Q: What does PBEsol ΔSCF on r2SCAN+rVV10 geometries give for a surface Zn atom (bonded to 4 O; 1.3 Å below the adsorbate-free surface's top heavy atom; one of 3 alike) beside the adsorbed product of the step O-ZnEt* + O3 → O-Zn(CH2CH2-OOOH)* (earlier: ZnEt2 binds at O-H and loses Et as C2H6) on hydroxylated wurtzite ZnO(0001) with a bridging OH density of 5.6 × 10¹⁴ cm⁻² (θ = 0.92 nm⁻²) (remark: its lab check passed, but had no case like this; the slab has an unscreened polarization field; the slab's own field lowers the top's lines by roughly 0.2 eV against the substrate's; its calibration, in a metal, may not carry over; the product may have lower forms)?
A: The Zn 2p3/2 binding energy (referenced to the vacuum level of the adsorbate-free surface, calibrated to one measured line) is 1024.34 eV.

Q: What does PBEsol ΔSCF on r2SCAN+rVV10 geometries give for a surface Zn atom (bonded to 3 O, and to Cl of the adsorbate; 2.7 Å below the adsorbate-free surface's top heavy atom) beside intact adsorbed BCl3 on bare amorphous InGaZnO4 substrate (θ = 0.86 nm⁻²) (remark: its lab check passed, but had no case like this; one small patch, and a learned potential made the glass; partly dissociated, with a bond stretched by over 18%; its calibration, in a metal, may not carry over; at best metastable, as a reacted form is lower)?
A: The Zn 2p3/2 binding energy (referenced to the vacuum level of the adsorbate-free surface, calibrated to one measured line) is 1027.24 eV.